Computed values

Within HSE06, wurtzite ZnSe (P63mc) is found to have a calculated band gap E_g of 2.5 eV. As measured, it has a band gap of 2.8 eV (wurtzite, 300 K, direct).

Within r2SCAN, Mg2EuN2 (P-3m1) is found to have a calculated band gap E_g of 0.0 eV.

PdK2As2 (Cmcm) was studied in HSE06, where its calculated band gap E_g equals 1.5 eV.

BiSiI (P3m1) was studied in HSE06, where its calculated band gap E_g equals 0.8 eV.

kieserite-type MgSeO4·H2O (C2/c) was studied in DD-r²SCANH with spin-orbit coupling, where its calculated band gap E_g equals 8.4 eV.

distrontium cerium oxide (Pbam) was studied in r²SCAN+U, where its calculated band gap E_g equals 2.7 eV.

Within HSE06+D3, CsNaMgC2O6 (R-3) is found to have a calculated band gap E_g of 5.5 eV.

Within HSE06, CoRbO2 (R-3m) is found to have a calculated band gap E_g of 3.9 eV.